Simulation summary

- LaCuO$_2$(01$\bar{1}$2)/InS(010) heterointerface: r²SCAN+rVV10 with HSE06 band edges VBO (film − the substrate) -0.312 eV, CBO (film − the substrate) 1.62 eV
- hexagonal ZnS(10$\bar{1}$0)/Cu$_2$HgSiS$_4$(010) heterointerface: r²SCAN+rVV10 with HSE06 band edges VBO (film − the substrate) -0.609 eV, CBO (film − the substrate) 1.19 eV
- SrO(100)/Li$_3$As(0001) heterointerface: r²SCAN+rVV10 with HSE06 band edges VBO (film − the substrate) -2.63 eV, CBO (film − the substrate) 1.06 eV
- Cs$_2$TeBr$_6$(100)/Ba$_3$GeO(010) heterointerface: r²SCAN+rVV10 with HSE06 band edges VBO (film − the substrate) -0.870 eV, CBO (film − the substrate) 0.987 eV
- SrGeO$_3$(10$\bar{1}$)/hexagonal CdSe(11$\bar{2}$0) heterointerface, lattice match 2: r²SCAN+rVV10 with HSE06 band edges VBO (film − the substrate) -2.63 eV, CBO (film − the substrate) 1.19 eV
- P63/mmc K3As(0001) on I-42d CuInS2(103): r²SCAN+rVV10 with HSE06 band edges VBO (film − the substrate) 0.424 eV, CBO (film − the substrate) -0.0358 eV
- Bi$_4$Si$_3$O$_{12}$(110)/tetragonal ZrO$_2$(100) heterointerface: r²SCAN+rVV10 with HSE06 band edges VBO (film − the substrate) -0.124 eV, CBO (film − the substrate) -0.981 eV
- C2/c SrGeO3(10-1) on Fm-3m PbSe(111): r²SCAN+rVV10 with HSE06 band edges VBO (film − the substrate) -3.77 eV, CBO (film − the substrate) 1.19 eV
- BaTe(100)/Ba$_2$HfS$_4$(001) heterointerface: r²SCAN+rVV10 with HSE06 band edges VBO (film − the substrate) 1.04 eV, CBO (film − the substrate) 1.46 eV
- Na$_4$OI$_2$(001)/TlF(100) heterointerface: r²SCAN+rVV10 with HSE06 band edges VBO (film − the substrate) 0.591 eV, CBO (film − the substrate) 0.820 eV
- CuRhO$_2$(01$\bar{1}$2)/hexagonal MoTe$_2$(0001) heterointerface: r²SCAN+rVV10 with HSE06 band edges VBO (film − the substrate) -0.0526 eV, CBO (film − the substrate) 1.03 eV
- Pm-3m CsPbCl3(100) on Pm-3m SrTiO3(100): r²SCAN+rVV10 with HSE06 band edges VBO (film − the substrate) 2.51 eV, CBO (film − the substrate) 0.722 eV
- OsP$_2$(101)/orthorhombic BaTiO$_3$(100) heterointerface: r²SCAN+rVV10 with HSE06 band edges VBO (film − the substrate) 2.45 eV, CBO (film − the substrate) 0.307 eV
- orthorhombic BaTiO$_3$(010)/ZnSe(110) heterointerface: r²SCAN+rVV10 with HSE06 band edges VBO (film − the substrate) -2.64 eV, CBO (film − the substrate) -1.46 eV
- V$_2$MoO$_8$(010)/rhombohedral Al$_2$O$_3$(0001) heterointerface: r²SCAN+rVV10 with HSE06 band edges VBO (film − the substrate) -0.739 eV, CBO (film − the substrate) -6.99 eV
- InPO$_4$(112)/cubic ZnS(110) heterointerface, lattice match 2: r²SCAN+rVV10 with HSE06 band edges VBO (film − the substrate) -2.28 eV, CBO (film − the substrate) -1.16 eV
- Sr$_2$ZnN$_2$(001)/CaH$_2$(011) heterointerface: r²SCAN+rVV10 with HSE06 band edges VBO (film − the substrate) 1.32 eV, CBO (film − the substrate) -1.19 eV
- rhombohedral InSe(0001)/CaCrO$_4$(100) heterointerface: r²SCAN+rVV10 with HSE06 band edges VBO (film − the substrate) 2.80 eV, CBO (film − the substrate) 0.364 eV
- CaF$_2$(110)/LuNiSb(110) heterointerface: r²SCAN+rVV10 with HSE06 band edges VBO (film − the substrate) -7.63 eV, CBO (film − the substrate) 1.52 eV
- KO(010)/cubic GeTe(100) heterointerface: r²SCAN+rVV10 with HSE06 band edges VBO (film − the substrate) -0.713 eV, CBO (film − the substrate) 3.24 eV
- ScAlO$_3$(100)/PbS(110) heterointerface, lattice match 2: r²SCAN+rVV10 with HSE06 band edges VBO (film − the substrate) -3.24 eV, CBO (film − the substrate) 2.86 eV
- Fddd Ag2SO4(001) on P-3m1 HfSe2(0001): r²SCAN+rVV10 with HSE06 band edges VBO (film − the substrate) -0.788 eV, CBO (film − the substrate) 1.38 eV
- Ba$_3$As$_2$O$_8$(0001)/AgInS$_2$(103) heterointerface, lattice match 2: r²SCAN+rVV10 with HSE06 band edges VBO (film − the substrate) -1.82 eV, CBO (film − the substrate) 2.99 eV
- tetragonal BaTiO$_3$(100)/InP(100) heterointerface, lattice match 2: r²SCAN+rVV10 with HSE06 band edges VBO (film − the substrate) -2.00 eV, CBO (film − the substrate) -0.0984 eV